First-principles data

Crystal & Space group & System & Theory & Result \\
\hline
monoclinic Ta2WO8 & Cm & - & r2SCAN0 & calculated smallest direct gap 4.532 eV \\
Al4P3Sb & P3m1 & on the lattice of Ga4P3Sb & PBE0-1/3 & calculated smallest direct gap 2.276 eV \\
PdTl2F6 & Fm-3m & -1.5% uniaxial strain along [110] & HSE03 & calculated smallest direct gap 2.696 eV \\
trigonal HgZn5S3Se3 & P3m1 & - & DD-RSH-CAM & calculated smallest direct gap 2.295 eV \\
CaCd2Zn2Te5 & R3m & - & r²SCAN & calculated smallest direct gap 1.180 eV \\
monoclinic ScInAl2N4 & C2/m & +2% biaxial strain in (001), no Poisson relaxation & TPSSh & calculated smallest direct gap 2.832 eV \\
tetragonal LiZn2GaS4 & I-42m & - & WC & calculated smallest direct gap 2.401 eV \\
ZrGeO4 & I-4m2 & - & AK13 & calculated smallest direct gap 4.047 eV \\
Cd2CuInS4 & I-42m & - & DD-r2SCANH & calculated smallest direct gap 1.547 eV \\
tetragonal Al2PAs & P-4m2 & at 1 GPa & r²SCAN & calculated smallest direct gap 1.787 eV \\
monoclinic CaZnP & C2/m & +3% strain along [010], no Poisson relaxation & GW (G₀W₀@r2SCAN) & calculated smallest direct gap 1.471 eV \\
tetragonal Li2TlGaS4 & I-4 & - & HISS & calculated smallest direct gap 3.260 eV \\
rhombohedral In4GaAs3Sb2 & R3m & - & B3LYP & calculated smallest direct gap 0.353 eV \\
monoclinic SrTeO4 & P2/c & - & DD-r2SCANH & calculated smallest direct gap 5.027 eV \\
C2Cl4S2 & P21/c & at 3 GPa & evGW0@PBEsol & calculated smallest direct gap 4.989 eV \\
monoclinic CsH2N & P2_1/m & - & PBEsol+D3(BJ) & calculated smallest direct gap 1.990 eV \\
trigonal InGa4AlN6 & P3m1 & - & PBEsol & calculated smallest direct gap 1.025 eV \\
tetragonal In3P2As & P-4m2 & - & AM05 & calculated smallest direct gap 0.226 eV \\
monoclinic Rb2NaInI4 & P2/m & +1.5% biaxial strain parallel to (100) & r2SCAN+D3(BJ)-ATM & calculated smallest direct gap 3.226 eV \\
tetragonal LiBeAs & P4/nmm & -3% biaxial strain parallel to (100) & HSE06@PBE & calculated smallest direct gap 1.637 eV \\
tetragonal Mg2SeTe & I-42d & +1.5% biaxial strain parallel to (100) & WC & calculated smallest direct gap 2.219 eV \\
half-Heusler TiPtSn & - & - & HSE06 & calculated smallest direct gap 2.190 eV \\
rhombohedral CdHfN2 & R-3m & +1.6% biaxial strain in (0001), no Poisson relaxation & SCAN+rVV10 & calculated smallest direct gap 2.363 eV \\
orthorhombic InGa4As2Sb3 & Imm2 & +2% biaxial strain in (001), no Poisson relaxation & HISS & calculated smallest direct gap 0.628 eV; strain-induced change in total energy 9.314 meV per atom; half-trace of the in-plane stress tensor (compression negative) 2.655 GPa \\